Calculated properties

Formula, Symmetry, Functional, Result
La2Pt3AuGa4, P-4m2, r²SCAN, density of states at the Fermi energy including spin-orbit interaction 0.62 per eV per atom
Cu4Au4Sn, I4/m, r²SCAN, density of states at the Fermi energy including spin-orbit interaction 0.32 per eV per atom
tetragonal BiSr3Te4, I4/mmm, r2SCAN+rVV10, density of states at the Fermi energy including spin-orbit interaction 0.10 per eV per atom
TiTa2Se2S4, P3m1, r2SCAN+rVV10, density of states at the Fermi energy including spin-orbit interaction 0.35 per eV per atom
BiSb, R3m, r2SCAN+rVV10, density of states at the Fermi energy including spin-orbit interaction 0.03 per eV per atom
monoclinic La6TeSe3S2, C2/m, r2SCAN+rVV10, density of states at the Fermi energy including spin-orbit interaction 0.58 per eV per atom
Cu3Pt3Se8, R-3m, r²SCAN, density of states at the Fermi energy including spin-orbit interaction 0.29 per eV per atom
hexagonal Ga4Ta5, P63/mcm, r²SCAN, density of states at the Fermi energy including spin-orbit interaction 0.28 per eV per atom
Nb4W3Cr, P4/mmm, r²SCAN, density of states at the Fermi energy including spin-orbit interaction 0.72 per eV per atom; atomisation energy per atom including spin-orbit effects 6.42 eV atom⁻¹
hexagonal Al3CuPtNiZr3, P-6, r²SCAN, density of states at the Fermi energy including spin-orbit interaction 0.41 per eV per atom; atomisation energy per atom including spin-orbit effects 5.35 eV atom⁻¹
hexagonal Pt2Mg4GeSi, P-6m2, r²SCAN, density of states at the Fermi energy including spin-orbit interaction 0.19 per eV per atom
ZrAu4Al2, Pnma, r²SCAN, density of states at the Fermi energy including spin-orbit interaction 0.36 per eV per atom
tetragonal SnIr4La2Si3, P-4m2, r²SCAN, density of states at the Fermi energy including spin-orbit interaction 0.41 per eV per atom
SrIr, Cmcm, r²SCAN, density of states at the Fermi energy including spin-orbit interaction 0.46 per eV per atom
monoclinic Au3Na2Si2, C2/m, r²SCAN, density of states at the Fermi energy including spin-orbit interaction 0.18 per eV per atom
HfNi4Ir, F-43m, r²SCAN, density of states at the Fermi energy including spin-orbit interaction 0.53 per eV per atom; atomisation energy per atom including spin-orbit effects 5.53 eV atom⁻¹
cubic antiperovskite AuCa3N, -, r²SCAN, density of states at the Fermi energy including spin-orbit interaction 0.38 per eV per atom
NiPt, Cmmm, r²SCAN, density of states at the Fermi energy including spin-orbit interaction 1.13 per eV per atom; atomisation energy per atom including spin-orbit effects 4.88 eV atom⁻¹
hexagonal Ru7W, P-6m2, r²SCAN, density of states at the Fermi energy including spin-orbit interaction 0.77 per eV per atom; atomisation energy per atom including spin-orbit effects 6.33 eV atom⁻¹
tetragonal Ir3Ti2Y, P4/mmm, r²SCAN, density of states at the Fermi energy including spin-orbit interaction 0.24 per eV per atom; atomisation energy per atom including spin-orbit effects 6.35 eV atom⁻¹
BaNiSn2, Cmcm, r²SCAN, density of states at the Fermi energy including spin-orbit interaction 0.58 per eV per atom
La4Ag2AuGa, R-3m, r²SCAN, density of states at the Fermi energy including spin-orbit interaction 0.77 per eV per atom
monoclinic AuPd5Zr6, C2/m, r²SCAN, density of states at the Fermi energy including spin-orbit interaction 0.86 per eV per atom
monoclinic NbHf2C2, C2/c, r²SCAN, density of states at the Fermi energy including spin-orbit interaction 0.36 per eV per atom; atomisation energy per atom including spin-orbit effects 7.53 eV atom⁻¹
orthorhombic PtBa3As4, Immm, r2SCAN+rVV10, density of states at the Fermi energy including spin-orbit interaction 0.18 per eV per atom
tetragonal Cu4PtPd5, P4/mmm, r²SCAN, density of states at the Fermi energy including spin-orbit interaction 0.85 per eV per atom
monoclinic SnPtSc2, P21/m, r²SCAN, density of states at the Fermi energy including spin-orbit interaction 0.20 per eV per atom
Pt9ZnSb2, P4/mmm, r²SCAN, density of states at the Fermi energy including spin-orbit interaction 0.43 per eV per atom
hexagonal GaHf4MgC2, P-6m2, r²SCAN, density of states at the Fermi energy including spin-orbit interaction 0.41 per eV per atom
tetragonal Al2Pt2CoMnTi2, P-4m2, r²SCAN, density of states at the Fermi energy including spin-orbit interaction 0.14 per eV per atom; atomisation energy per atom including spin-orbit effects 5.12 eV atom⁻¹
tetragonal Pd4ScSr2Sb3, P-4m2, r²SCAN, density of states at the Fermi energy including spin-orbit interaction 0.61 per eV per atom
trigonal Pb2Zr3HfC2, P3m1, r²SCAN, density of states at the Fermi energy including spin-orbit interaction 0.40 per eV per atom